Calculated properties

1. WB2(10-12)/NaMgAs(001) interface: r²SCAN+rVV10 (remark: this method failed a lab check: work of separation) work of separation 0.842 J m-2
2. β-AlGaO3/β-Al0.75Ga1.25O3 on β-AlGaO3(010): a dielectric-dependent hybrid + SOC conduction band offset Ec(second layer) − Ec(first layer) -0.339 eV, calculated band gap Eg of the first layer 6.41 eV, calculated band gap Eg of the second layer 6.04 eV
3. Rh(111)/PbF2(110) interface: r²SCAN+rVV10 with HSE06 band edges n-type barrier height 2.75 eV
4. 2D heterostructure YOI/SnS2: r²SCAN+rVV10 with HSE06 band edges (remark: this method failed a lab check: barrier for holes) valence band offset Ev(bottom layer) − Ev(top layer) -0.525 eV
5. P4/mbm Mo3B2(100) on C2/m MgV2O6(001): r²SCAN+rVV10 shortest interfacial contact distance 1.95 Å, interfacial dipole -0.202 eV
6. BaSiO3(001)/cubic ZnS(110) interface: r²SCAN+rVV10 with HSE06 band edges valence band offset Ev(film) − Ev(substrate) -1.94 eV, conduction band offset Ec(film) − Ec(substrate) 1.11 eV
7. RuGa2(111)/Mg3Nb6O11(10-10) interface: r²SCAN+rVV10 work of separation 1.77 J m-2, shortest interfacial contact distance 1.92 Å, interfacial dipole 0.574 eV
8. SiTe2(0001)/Nb3Te(111) interface: r²SCAN+rVV10 work of separation 2.67 J m-2, shortest interfacial contact distance 2.81 Å, Φ(film) − Φ(substrate) 1.19 eV